## YTiNbO6 [P212121, no. 19]
r2SCAN, of the electrons alone, at long wavelengths results
n: 2.311
double refraction: 0.158

## GeOsS [Pmn21]
r2SCAN results
formation energy: -0.31 eV per atom